Calculated properties

As5BiY6 (space group C2/m), (010)-oriented surface, 12.4 Å thick
functional: DFT-r2SCAN
E_vac − EF: 3.67 eV

Hf2GaC (space group R-3m), (11-20) surface, 8.1 Å film
functional: DFT-PBEsol
E_vac − EF: 3.38 eV